DFT results

gas-phase dissociative electron attachment e⁻ + c-C4H6F2 → C4H6F (SMILES F[C]1CCC1) + F⁻, parent molecule: 1,1-difluorocyclobutane by CCSD(T)//ωB97X-D3(BJ) (remark: not checked against measurements) => reaction threshold energy from thermochemistry at 0 K 1.90 eV
dissociative ionization of gaseous SiCl2(NiPr2) to SiCl2⁺ + NiPr2 + 2e⁻ by electron impact by PBE0-D3(BJ)//ωB97X-D3(BJ) (remark: not checked against measurements) => reaction threshold energy from thermochemistry at 0 K 11.71 eV
H_i⁺ bonded to O at the 180° domain boundary on the (100) plane in polar Pca2₁ ZrO2, same tetragonal distortion in both domains, no polar-layer offset, q = +1, defect at nonpolar parent coordinates (0.25, 0.75, 0.25), 3-coordinate O site, 51 Å² of DW per defect, DW motion without O leaving its cation tetrahedron by HSE06 on r²SCAN+rVV10 geometries (remark: not checked against measurements; depends on the cell's width) => activation energy for motion of an equal area of pristine domain wall 0.210 eV
Al (aluminium) (Fm-3m), isolated [111] nanowire with a diameter of 1.58 nm, made, 85 atoms in one repeat length by r²SCAN (remark: not checked against measurements) => formation energy per atom relative to the parent bulk crystal at 0 K 0.290 eV atom⁻¹, surface excess energy based on nominal area at 0 K 1.16 J m⁻²
bare TiN(100), reaction Ru(tmm)(CO)3 → Ru(tmm)(CO)2* + CO* (Ru(tmm)(CO)3 = tricarbonyl(trimethylenemethane)ruthenium) at a full inhibitor layer of trichloro(propyl)silane (bound by Si(nPr)Cl3 → SiC3H7Cl2* + Cl*; 1.7 per nm²), less one molecule per cell,, 1.78 nm² cell by rev-vdW-DF2//r²SCAN+rVV10 (remark: not checked against measurements; its electronic state is in doubt) => reaction energy to the adsorbed products, relative to the separated reactants -0.63 eV
oxygen vacancy near the a-SiO2/a-InGaZnO4 interface (model 2), 2-coordinated site (all Si) in amorphous SiO2, 5.7 Å away from interface 1 by r²SCAN (remark: one site in one model; shallow levels aren't counted) => equilibrium trap charge state with E_F at E_v of a-InGaZnO4 2 e, stable charge state with the Fermi level at the conduction band minimum of a-InGaZnO4 0.00 e
Li2PdAl (F-43m), r2SCAN structure by r²SCAN + spin-orbit coupling => ρ₀ × λ, isotropic constant electron mean free path 8.29 ×10⁻¹⁶ Ω m²
w-AlN:Sc with Sc at 8.33% of cation sites, biaxially strained (0%) (0001) film, single Al44Sc4N48 SQS, coherent polarization reversal through the layered hexagonal phase by r²SCAN => P_s along c (ΔP/2) 129.2 μC/cm²
InGaZnO4 (indium gallium zinc oxide) (P2/m), substitutional Li impurity at the Zn site neighboring a substitutional N impurity at the O site, Ga and Zn ordered in rows, charge -1, spin 1/2, on the O site with 2 Ga and 2 Zn at a mean 2.03 Å, about Cs symmetry, nucleus: O with 1 Zn at 2.05 Å and 3 In at 2.15 Å, 2.9 Å from the atom with the most spin by r²SCAN on HSE06 geometries => ¹⁷O C_Q 0.83 MHz, spin density integrated over the atom's Voronoi cell 0.020 electrons
wurtzite AlN with Sc on 25% of the cation sites, (0001) film at -1% biaxial strain, one quasi-random Al36Sc12N48 cell, uniform polarization reversal through the layered hexagonal structure by r²SCAN+rVV10 (remark: not checked against measurements) => energy barrier to polarisation reversal, ΔE_b 356.4 meV per formula unit, total energy change on polarization reversal with the dopant configuration frozen 4.1 meV per formula unit
gas-phase reaction ReCp(CO)2(NCMe) → ReCp(CO)2 + MeCN, NCMe: acetonitrile by ωB97M-V//PBE0-D3(BJ) (remark: not checked against measurements) => bond dissociation enthalpy (BDE) at 298 K 165.4 kJ mol⁻¹, G(products) − G(reactants) at 298 K and 1 bar 122 kJ mol⁻¹, G(products) − G(reactants) at 500 K and 1 bar 91 kJ mol⁻¹, G(products) − G(reactants) at 700 K and 1 bar 60 kJ mol⁻¹
bare (110) face of tungsten, bis(cyclopentadienyl)dimethylhafnium adsorbed on a full inhibitor layer of pyridine (bound by pyridine → C5H4N* + ½ H2; 4.7 per nm²), less one molecule per cell,, supercell area of 1.48 nm² by transition-state theory on r²SCAN+rVV10 (remark: not checked against measurements; with estimated vibrations) => k_B T² d ln k_des/dT for molecular desorption at 250 °C 1.14 eV, log10 of the prefactor of molecular desorption in s⁻¹ at 250 °C 17.8, base-10 logarithm of the rate constant for desorption of the intact molecule in s⁻¹ at 150 °C 4.2, base-10 logarithm of the rate constant for desorption of the intact molecule in s⁻¹ at 250 °C 6.8, base-10 logarithm of the rate constant for desorption of the intact molecule in s⁻¹ at 350 °C 8.6
β-trisilicon tetranitride (P63/m), N vacancy, N site with Si coordination number 3 and average bond distance 1.74 Å, supercell moment 0 μB for charge -1, 1 μB for charge -2, metastable atomic arrangement for charge -2 by DD-r²SCAN (remark: such values missed their lab check) => emission bandwidth at 0 K for hole capture by a center of charge -2 0.63 eV
Ag_Pt defect 4.0 Å beneath the Si-terminated (011) surface of PtSi, indices refer to a cell with b < a < c by rev-vdW-DF2 => height of Ag relative to the top atomic plane of the clean surface -3.84 Å, shift of Ag from its lattice site 0.15 Å, d_min(Ag–Si) 2.50 Å, d_min(Ag–Pt) 2.81 Å, Bader charge on Ag -0.17 e, Δr_max (host atoms) 0.09 Å
GaN (gallium mononitride) (F-43m), Al_Ga at the ISF on the (111) plane, in the q = 0 charge state by HSE06 on r²SCAN geometries (remark: not checked against measurements) => ΔE_seg (site adjacent to the fault plane, nearest position, negative = segregation favored) -0.015 eV
one W atom on free-standing monolayer 1T-PtSe2 with one Pt vacancy, where it lands from below by r²SCAN+rVV10 (remark: this method missed its lab check; the atom pulls one of the sheet's from its place) => z (mid-plane of the sheet = 0) 0.10 Å